Computed values

Compound & Case & Theory & Remark & Core-level Zn 2p binding-energy shift (relative to its element's mean in the defect-free film) [eV] \\
\hline
amorphous InGaZnO4 & Zn atom (with a share of the trapped electrons; neighbours O at 2.01, 2.09, 2.30 and 2.31 Å; nearest metal Ga at 2.40 Å; 1.72 Å from the defect) at an O vacancy holding one H (charge -1; as H on metal; the missing O was bonded to 1 In, 1 Ga and 1 Zn; nearest metals Ga at 1.7 Å, Zn at 1.7 Å, In at 2.4 Å, Ga at 2.6 Å and In at 2.9 Å) & HSE06 ΔSCF on r²SCAN geometries & not checked against measurements; a learned potential made the glass; it may ionize in a larger cell; metals trap two of the electrons, and in HSE06 such forms are almost never as stable as charge +1; without the cell's charged background, about 0.2 eV higher per unit of positive charge & -0.38 \\